Au<sub>4</sub>Ca<sub>2</sub>Ga<sub>3</sub>Sc (space group P-4m2) by r2SCAN -> spectral extent of optical hyperbolicity 0.00 eV, average imaginary part of the interband relative permittivity (800–2500 nm) 41
Al<sub>8</sub>Pd<sub>3</sub>Y<sub>3</sub> (space group C2/m) by r2SCAN -> spectral extent of optical hyperbolicity 0.00 eV, average imaginary part of the interband relative permittivity (800–2500 nm) 41
MgRu<sub>2</sub>Si<sub>2</sub> (space group I4/mmm) by r2SCAN -> spectral extent of optical hyperbolicity 0.00 eV, average imaginary part of the interband relative permittivity (800–2500 nm) 19
Ca<sub>2</sub>GaNi<sub>4</sub>Sn<sub>3</sub> (space group P-4m2) by r2SCAN -> spectral extent of optical hyperbolicity 0.00 eV, average imaginary part of the interband relative permittivity (800–2500 nm) 30
InNiRhZn (space group Pmmm) by r2SCAN -> spectral extent of optical hyperbolicity 0.00 eV, average imaginary part of the interband relative permittivity (800–2500 nm) 35
CP<sub>2</sub>V<sub>6</sub> (space group C2/m) by r2SCAN -> spectral extent of optical hyperbolicity 0.00 eV, average imaginary part of the interband relative permittivity (800–2500 nm) 47
HfMg<sub>3</sub>Zr<sub>12</sub> (space group P4/mmm) by r2SCAN -> spectral extent of optical hyperbolicity 0.00 eV, average imaginary part of the interband relative permittivity (800–2500 nm) 57
Al<sub>2</sub>Au<sub>2</sub>MgSc (space group P-3m1) by r2SCAN -> spectral extent of optical hyperbolicity 0.00 eV, average imaginary part of the interband relative permittivity (800–2500 nm) 22